Q: What does LAK on r2SCAN geometries give for an O atom (neighbours Ga at 2.04 Å (which has 5 O), In at 2.14 Å (5 O), In at 2.26 Å (6 O), In at 2.26 Å (5 O); 2.24 Å from the defect) at an O vacancy (charge +2; the missing O was bonded to 3 In and 1 Ga; nearest metals In at 2.3 Å, In at 2.3 Å, Ga at 2.5 Å, In at 2.9 Å and Ga at 3.6 Å) in amorphous indium gallium oxide with an atomic In:Ga ratio of 1:2 (remark: such values missed their lab check; a learned potential made the glass; includes a lasting rearrangement of the glass)?
A: The C_Q(¹⁷O) is 1.62 MHz and the EFG tensor asymmetry is 0.71.

Task: estimate the r2SCAN+rVV10 result for a Pca2_1 Hf0.5Zr0.5O2 (101) slab in vacuum (8 cation layers) (polar axis c, Hf and Zr in alternate planes, with 1 HF taken up on each face per 37 Å² cell) (remark: not checked against measurements).
Answer: parent bulk phase energy with the monoclinic (P21/c) bulk set to zero 38.7 meV per cation

Task: estimate the r2SCAN+rVV10 result for Pt_4 cluster on monolayer MoSe2 (lowest flat-lying form).
Answer: minimum Pt–Pt distance within the cluster 2.55 Å, shortest interatomic distance to Se in the surface 2.33 Å, net Bader charge of the cluster -0.28 e, Hirshfeld net spin population N↑ − N↓ of the cluster 1.6 μ_B and adhesion energy relative to the free cluster frozen in its supported geometry (positive = bound) 3.43 eV

Q: What does r2SCAN ΔSCF on HSE06 geometries give for a Si atom (bonded to 4 Si at 2.34 to 2.36 Å; 3.0 Å from the defect's centre; 6.5 Å into the Si from the interface) at interstitial H (charge +1; 7.0 Å into the Si from the interface) in a stack of SiO2 film on the Si(001) substrate (remark: atoms' shifts narrowly missed their lab check; one small model of the interface; the frozen core made Si's shifts 12% too large in test molecules)?
A: The ΔEB(Si 2p) referenced to the mean EB inside the Si without the defect is 0.42 eV.

Task: estimate the r2SCAN+rVV10 result for the band of the bend of OH bonded to two Zn (mixed with the bend of OH bonded to Ga and In; the lower in wavenumber of 2 such; one mode per cell) at the reacting site after the step O-SiH3* + H2O → O-SiH2(OH)* + H2 (earlier: SiH3(NiPr2) binds at O-H and loses NiPr2 as HNiPr2) on a-InGaZnO4 with 6.9 surface OH sites per nm² (1.2 nm² cell) (remark: one small patch, and a learned potential made the glass; the product may have lower forms).
Answer: contrib. of named motion to band 66 %

Q: What does PBEsol give for polar orthorhombic (Pca21) HfO2 with N on 3.12% of the anion sites and H on 3.12% of the anion sites (stress-free, Hf32O60N2H2 cell, uniform polarization reversal with the polar and spacer layers swapping roles) (remark: not checked against measurements; another path to the same state is lower)?
A: The activation barrier for ferroelectric switching is 113.3 meV per formula unit.

Q: What does harmonic transition-state theory on r2SCAN+rVV10//rev-vdW-DF2 give for the reaction CH3CH2OH* → CH2CH2OH* + H* on Ru(0001) precovered with 1.3 COD per nm² (1.59 nm² cell, cod: 1,5-cyclooctadiene) (remark: the same calculation in rev-vdW-DF2 missed its lab check on clean surfaces' barriers)?
A: The log10 of the forward rate constant in s⁻¹ at 200 °C is 6.7, the log10 of the forward rate constant in s⁻¹ at 300 °C is 7.6, the log10 of the forward rate constant in s⁻¹ at 400 °C is 8.3 and the log10 of the site-normalized backward rate constant in s⁻¹ at unit coverages, 300 °C is 5.1.

Task: estimate the harmonic transition-state theory on optB88-vdW//rev-vdW-DF2 result for the reaction Co(iPr-dad)2* → Co(iPr-dad)* + iPr-dad* on Co/Si-terminated CoSi2(110) (iPr-dad: 1,4-diisopropyl-1,4-diazabutadiene) (remark: the same calculation in rev-vdW-DF2 missed its lab check on barriers).
Answer: log10 of the forward rate constant in s⁻¹ at 200 °C 4.1, log10 of the forward rate constant in s⁻¹ at 300 °C 5.3, log10 of the forward rate constant in s⁻¹ at 400 °C 6.2, log10 of the site-normalized backward rate constant in s⁻¹ at unit coverages, 300 °C -24.9 and log10 of the fraction of gas-phase collisions with the surface that lead to reaction at 300 °C -0.1

Q: What does r2SCAN give for a Ga atom (neighbours O at 1.88, 1.89, 1.90, 2.04 and 2.09 Å; nearest metal In at 3.13 Å; 2.39 Å from the defect) at interstitial H (charge +1; as a hydroxyl; nearest metals Zn at 2.3 Å, Ga at 2.4 Å, In at 2.6 Å, Ga at 3.0 Å and In at 3.0 Å) in a-InGaZnO (In:Ga:Zn = 3:2:1) (remark: not checked against measurements; a learned potential made the glass; without the cell's charged background, about 0.2 eV higher per unit of positive charge; with the core hole its sign may differ)?
A: The initial-state chemical shift of the Ga 1s binding energy from its mean in the defect-free film is 0.21 eV and the change in the atom's initial-state Ga 1s binding energy on introducing the defect is 0.38 eV.

Q: What does r2SCAN on HSE06 geometries give for the Si_Hf–H_i center in HfO2 [#29] (charge 0, spin 1/2, about C1 symmetry, nucleus: H with 1 O at 1.00 Å and 1 Hf at 2.57 Å, part of the defect, 1.88 Å from the atom with the most spin) (remark: this charge is never the stable one; the electron may be partly the host's own)?
A: The A_iso(¹H) is 5.57 MHz, the ¹H anisotropic hyperfine constant b (A∥ = a + 2b) is 36.7 MHz and the N↑ − N↓ in the atom's Voronoi cell is 0.219 electrons.

Q: What does r2SCAN molecular dynamics give for one impact of a neutral 25 eV Ar atom on α-quartz SiO2(0001) with 9.7 geminal silanols per nm², Cl-substituted at 6.3 OH sites per nm² (incident along the normal, aimed at a point 0.1 Å from the highest Si atom, on a line that passes 1.97 Å from Cl 2.7 Å above the top and 1.32 Å from H 1.7 Å above the top, slab at 0 K, depths below the host's highest atom, negative above it) (remark: the total energy wasn't well conserved; one trajectory, not a mean)?
A: The kinetic energy (KE) of the substrate atoms at a simulation time of 1.2 fs is 0.00 eV, the kinetic energy (KE) of the substrate atoms at a simulation time of 7.1 fs is 0.00 eV, the kinetic energy (KE) of the substrate atoms at a simulation time of 13 fs is 0.01 eV, the kinetic energy (KE) of the substrate atoms at a simulation time of 19 fs is 0.10 eV, the kinetic energy (KE) of the substrate atoms at a simulation time of 25.1 fs is 0.69 eV and the kinetic energy (KE) of the substrate atoms at a simulation time of 31.4 fs is 1.83 eV.

Q: What does r2SCAN+rVV10 give for the band of the rock of CH3 bonded to N (mixed with the antisymmetric N-C stretch of CH3 bonded to N; the 4th highest in wavenumber of 4 such; one mode per cell) at the reacting site before the step NMe2* + H* → HNMe2 (earlier: HNMe2 dissociates at a bond to H) on clean (110) surface of molybdenum (1.1 nm² cell) (remark: not checked against measurements)?
A: The integrated IR absorption intensity per cell, polarised along the surface normal is 0.0 km/mol.